Computed values

Compound & Symmetry & Functional & Remark & Net moment [μB per atom] \\
\hline
Co2 Nb4 Pd1 Se12 & C2/m & r²SCAN+rVV10 & - & 0.00 \\
Bi4 Sm5 Te1 & I4/m & r²SCAN+rVV10 & 4f moments left out & 0.00 \\
Ba1 F6 Se1 & R-3m & r²SCAN+rVV10 & - & 0.00 \\
Pd8Ga2P & C2/m & r²SCAN & - & 0.00 \\
Al1 P1 Se1 Zn1 & R3m & HSE & - & 0.00 \\
Pd4Cu5Ge & P-1 & r²SCAN & - & 0.00 \\
Ni18MnO20 & I4/mmm & r²SCAN+U & - & 0.08 \\
Cd11 Mg1 Se16 Zn4 & I-42m & r²SCAN+rVV10 & - & 0.00 \\
F56 I7 Sb1 Xe8 & I4 & r²SCAN+rVV10 & - & 0.00 \\
Ba2 Cu1 Si1 & Amm2 & r²SCAN & - & 0.00 \\
Br1 Cl3 Mo1 & P-1 & r²SCAN+U+rVV10 & - & 0.00 \\
Ag8 Al4 Tb1 & I4/mmm & r²SCAN & 4f moments left out & 0.00 \\
Au1 Cd2 K1 & R3m & r²SCAN & - & 0.00 \\
Li3 Ni4 O8 Sb1 & C2/m & r²SCAN+rVV10 & - & 0.25 \\
Au6 La2 Sn1 & P-3m1 & r²SCAN & - & 0.00 \\
Mg1 N5 Ti4 & Immm & r²SCAN & - & 0.00 \\
Ce2 Co12 Ge7 & P-6 & r²SCAN & the magnetic order is undecided & 0.46 \\
rutile-type silica & - & r²SCAN & - & 0.00 \\
La4 P1 S3 & I4/mmm & r²SCAN+rVV10 & - & 0.00 \\
B1 Hf1 Rh3 & Pm-3m & r²SCAN & - & 0.00 \\
Na15Ba12RhAs16 & Cm & r²SCANh & the magnetic order is undecided & 0.05 \\
Cd1 Ge2 I6 & P-31m & r²SCAN+rVV10 & - & 0.00 \\
Au9 Zn4 & I4/m & r²SCAN & - & 0.00 \\
Fe3 Mn1 Ta2 & P6_3/mmc & r²SCAN & - & 0.35 \\